cerium lanthanum oxide Ce2LaO3 (No. 164) by DFT-PBEsol -> elastic stiffness c44 108.9 GPa, ν_VRH 0.273, isotropic aggregate V_P 5.628 km/s, polycrystalline transverse sound velocity 3.147 km/s, Debye temperature Θ_D from the average sound velocity 419.4 K
SrCaHfTaO6 (No. 82) by DFT-PBEsol -> calculated density 7.544 g/cm^3, average nearest-neighbour interatomic distance 2.123 angstrom, cell parameter a 5.612 angstrom, unit-cell parameter c 8.151 angstrom, average distance from the Ta site to its 6 nearest neighbors 2.013 angstrom
Li2GeMoO6 (No. 148), under an applied pressure of 6 GPa by DFT-r2SCAN -> directionally averaged hole effective mass (harmonic mean) 1.851 m₀
BaCaNb2O6 (Amm2) by DFT-PBEsol -> calculated density 5.820 g/cm^3, average nearest-neighbour interatomic distance 2.133 angstrom, cell parameter a 8.055 angstrom, unit-cell parameter b 5.674 angstrom, unit-cell parameter c 5.734 angstrom, average distance from the Nb site to its 6 nearest neighbors 2.016 angstrom